- clean Al-adatom-reconstructed AlN(0001)-2×2, neutral Y atom on Al's site, A_cell = 1.00 nm²: r2SCAN+rVV10 (remark: includes a rearrangement of the surface; its k-points omit Γ, so the gap may be too wide) highest occupied level of the slab (with Y in the top atomic layer (a threefold site), relative to vacuum) -4.40 eV, lowest unoccupied level of the slab (with Y in the top atomic layer (a threefold site), relative to vacuum) -2.84 eV, highest occupied level of the slab (with Y in the third atomic layer, relative to vacuum) -4.37 eV, lowest unoccupied level of the slab (with Y in the third atomic layer, relative to vacuum) -3.03 eV
- β-Si₃N₄(0001) functionalized with 6.0 NH₂ and 6.0 NH per square nanometer, reaction N-H* + SiH3(NsBu2) → N-SiH3* + HNsBu2 (first ligand exchange; NsBu2 = di-sec-butylamido), A_cell = 1.50 nm²: r2SCAN+rVV10 highest occupied level of the slab (before the step, relative to vacuum) -4.24 eV, lowest unoccupied level of the slab (before the step, relative to vacuum) -0.54 eV, change in the cell's outward dipole (at the transition state, from the surface before the step) -0.01 e Å
- OH-functionalized amorphous InGaZnO₄ (6.9 groups/nm²), reaction O-H* + SnMe(NMe2)3 → O-SnMe(NMe2)2* + HNMe2 (first ligand exchange), A_cell = 1.16 nm²: r2SCAN+rVV10 (remark: one patch of a glass that a learned potential made) highest occupied level of the slab (before the step, relative to vacuum) -5.87 eV, lowest unoccupied level of the slab (before the step, relative to vacuum) -4.00 eV, highest occupied level of the slab (after the step, with any gaseous product gone, relative to vacuum) -4.58 eV, lowest unoccupied level of the slab (after the step, with any gaseous product gone, relative to vacuum) -3.65 eV
- clean Al-adatom-reconstructed AlN(0001)-2×2, reaction SiH2Cl2(g) → SiH2Cl* + Cl* (dissociative adsorption; SiH2Cl goes to the Al rest atom and Cl to the Al adatom) at an adatom and the nearest rest atom (bare Al and bare Al), A_cell = 1.00 nm²: r2SCAN+rVV10 (remark: its k-points omit Γ, so the gap may be too wide) highest occupied level of the slab (before the step, relative to vacuum) -4.51 eV, lowest unoccupied level of the slab (before the step, relative to vacuum) -3.00 eV
- Cl-covered Si₀.₅Ge₀.₅(100) surface (2×1, 1 Cl on each dimer atom), etch step (*Ge)2(*GeCl)SiCl + Cl2(g) → (*Ge)2SiCl2 + *GeCl2 (Cl2 breaking the Si-Ge dimer bond), cleavage of the 2.46 Å bond of the Si initially coordinated by Cl at 2.04 Å and Ge at 2.38, 2.39 and 2.46 Å, cell area 1.22 nm²: r2SCAN+rVV10 (remark: its k-points omit Γ, so the gap may be too wide; one random arrangement of the alloy) highest occupied level of the slab (before the step, relative to vacuum) -6.30 eV, lowest unoccupied level of the slab (before the step, relative to vacuum) -4.82 eV, highest occupied level of the slab (after the step, with any gaseous product gone, relative to vacuum) -6.29 eV, lowest unoccupied level of the slab (after the step, with any gaseous product gone, relative to vacuum) -4.81 eV
- low-cristobalite SiO₂(101) carrying 4.9 single (Q³) SiOH groups per 100 Å², reaction O-AlMe2* + H2O2 → O-AlMe(OMe)* + H2O (oxidant's insertion; following O-H* + AlMe3 → O-AlMe2* + CH4; the grafted Al is bonded to one O and one OH of the surface), A_cell = 1.63 nm²: r2SCAN+rVV10 highest occupied level of the slab (before the step, relative to vacuum) -6.67 eV, lowest unoccupied level of the slab (before the step, relative to vacuum) -1.56 eV, highest occupied level of the slab (after the step, with any gaseous product gone, relative to vacuum) -6.85 eV, lowest unoccupied level of the slab (after the step, with any gaseous product gone, relative to vacuum) -1.55 eV